Q: What does r2SCAN meta-GGA give for V_O with added F near the a-Al₂O₃/a-InGaZnO₄ interface (z = 1.2 Å into amorphous Al₂O₃, with z = 0 at interface 1) (remark: one site in one model; includes a wider rearrangement of the stack; a lower structure may be missing; not checked against measurements)?
A: The fluorine binding energy with respect to interstitial F 4.2 Å into amorphous Al₂O₃ (positive = bound), Fermi level at the valence-band maximum of amorphous InGaZnO₄ is 0.66 eV, the energy to release F to an interstitial site 4.2 Å into amorphous Al₂O₃, Fermi level at mid-gap of amorphous InGaZnO₄ is 0.66 eV and the F binding energy relative to interstitial F 4.2 Å into a-Al₂O₃, positive if bound, E_F at the CBM of a-InGaZnO₄ is 0.66 eV.